Computed values

SevenNet-0 (machine-learned potential) run on Sc3IrO (space group R-3c, #167) (remark: without LO-TO splitting) finished: ω_max(Γ) = 368 1/cm
MACE-MPA-0 (machine-learned potential) run on Mo3Si5C8 (space group P3m1) (remark: without LO-TO splitting) finished: ω_max(Γ) = 727 1/cm
PET-OMAD-S (machine-learned potential) run on Sn2Ge7Si (space group Cm) (remark: without LO-TO splitting) finished: ω_max(Γ) = 362 1/cm
SevenNet-0 (machine-learned potential) run on Lu4SnSiS2 (space group I-4m2, #119) (remark: without LO-TO splitting) finished: ω_max(Γ) = 277 1/cm
PET-OMat-S+D3(BJ) (machine-learned potential) run on CsKPb2As2 (space group P3m1) (remark: without LO-TO splitting) finished: ω_max(Γ) = 187 1/cm
LDA run on cubic Laves phase Au2Pb, -1.5% (001) biaxial strain, out-of-plane dimension fixed (remark: without LO-TO splitting) finished: ω_max(Γ) = 231 1/cm
PET-OMAD-S+D3(BJ) (machine-learned potential) run on SrGa2P2 (space group P6_3/mmc, #194) (remark: without LO-TO splitting) finished: ω_max(Γ) = 326 1/cm
MACE-MPA-0 (machine-learned potential) run on RhCo2Ru2Al5 (space group P4/mmm, #123) (remark: without LO-TO splitting) finished: ω_max(Γ) = 350 1/cm
PET-OMat-S (machine-learned potential) run on hexagonal close-packed Mg, (0001) biaxial strain, ε = +3% (remark: without LO-TO splitting) finished: ω_max(Γ) = 247 1/cm; vs experimental value: unstrained Mg (hcp, P63/mmc): highest zone-centre phonon 7.23 THz (290 K, Γ3+ mode, from force-constant fit to measured phonon data)
PBEsol run on ZnSnSe (space group P3m1, #156) (remark: without LO-TO splitting) finished: ω_max(Γ) = 158 1/cm
Stillinger-Weber (force field) run on HgZn3S2Se2 (space group Pmm2, #25) (remark: without LO-TO splitting) finished: ω_max(Γ) = 445 1/cm
MACE-MPA-0 (machine-learned potential) run on ZrAgPb (space group I4/mmm, #139) (remark: without LO-TO splitting) finished: ω_max(Γ) = 161 1/cm
PBEsol run on La3RuSi (space group Pm-3m, #221) (remark: without LO-TO splitting) finished: ω_max(Γ) = 145 1/cm
PET-OMat-S+D3(BJ) (machine-learned potential) run on C18H16N2O4 (space group P-1, #2) (remark: without LO-TO splitting) finished: ω_max(Γ) = 3147 1/cm
MACE-MPA-0 (machine-learned potential) run on Ir3RhPt2 (space group P3m1, #156) (remark: without LO-TO splitting) finished: ω_max(Γ) = 190 1/cm
SevenNet-l3i5 (machine-learned potential) run on TiNi3 (space group Pmmn, #59) (remark: without LO-TO splitting) finished: ω_max(Γ) = 261 1/cm
PBEsol run on CaCoCuSi2 (space group I-4m2, #119) (remark: without LO-TO splitting) finished: ω_max(Γ) = 367 1/cm
SevenNet-0 (machine-learned potential) run on Sc3CdIr4Rh4Al4 (space group P-43m) (remark: without LO-TO splitting) finished: ω_max(Γ) = 304 1/cm
EAM (force field) run on ZrPd2Cu (space group I4/mmm, #139) (remark: doubtful: it relaxed to a cell whose proportions differ from the given one's by over 8%; without LO-TO splitting) finished: ω_max(Γ) = 227 1/cm
PET-OMat-S (machine-learned potential) run on La4InGa3O12 (space group P-1, #2) (remark: without LO-TO splitting) finished: ω_max(Γ) = 627 1/cm
PET-OMat-S (machine-learned potential) run on Ni2CrAl3O8 (space group R-3m, #166) (remark: without LO-TO splitting) finished: ω_max(Γ) = 715 1/cm
MACE-MPA-0 (machine-learned potential) run on FeNi7 (space group P-6m2, #187) (remark: without LO-TO splitting) finished: ω_max(Γ) = 282 1/cm
SevenNet-l3i5 (machine-learned potential) run on YSc4GaN6 (space group P2/m) (remark: without LO-TO splitting) finished: ω_max(Γ) = 652 1/cm
PET-OMAD-S (machine-learned potential) run on Sc3ZrIn2C2 (space group P-3m1, #164) (remark: without LO-TO splitting) finished: ω_max(Γ) = 517 1/cm